Computed values

[HSE] rhombohedral barium titanate (R3m), Si interstitial (Siᵢ) (remark: this charge state isn't settled): distance from the Si atom to its nearest neighbour, O (charge +4) = 1.68 Å, distance from the Si atom to its nearest neighbour, O (charge +2) = 1.62 Å